Calculated properties

| Formula | System | Functional | Remark | Result |
|---|---|---|---|---|
| InGaZnO₄ (amorphous, low density, 5.53 g/cm³) | O atom (bonded to 1 In, 1 Ga and 1 Zn; to 1 In, 1 Ga and 2 Zn without the defect; 1.59 Å from the defect) at interstitial H (charge -1; as a hydroxyl; nearest metals Zn at 2.4 Å, Zn at 2.5 Å, Zn at 2.7 Å, In at 3.2 Å and Ga at 3.3 Å) | r2SCAN | such values missed their lab check; a learned potential made the glass; it may ionize in a larger cell; metals trap two of the electrons, and in HSE06 such forms are almost never as stable as charge +1; includes a lasting rearrangement of the glass | ¹⁷O C_Q -2.59 MHz; ηQ 0.83 |
| amorphous mixed oxide of indium, gallium and zinc in the atomic proportions 3:1:1 | O atom (bonded to 3 In; 2.97 Å from the defect) at an O vacancy (charge +2; the missing O was bonded to 2 In, 1 Ga and 1 Zn; nearest metals Zn at 2.1 Å, In at 2.5 Å, In at 2.5 Å, Ga at 2.7 Å and In at 3.5 Å) | HSE06 on r²SCAN geometries | such values missed their lab check; a learned potential made the glass; includes a lasting rearrangement of the glass | ¹⁷O C_Q 5.23 MHz |